Calculations on Pd on Si's site next to interstitial H in diamond cubic Si in Fd-3m (charge 0, spin 1/2, about C1 symmetry, nucleus: Si with 1 H at 1.70 Å, 3 Si at 2.32 to 2.37 Å and 1 Pd at 2.44 Å, 4.04 Å from the atom with the most spin) with DD-PBE0 on HSE06 geometries yield a site spin magnetisation (Voronoi-cell integration) of 0.080 electrons.